Computed values

According to GGA-PBE, SrZn2 (Imma) has a magnetic moment of 0.00 μ_B/atom.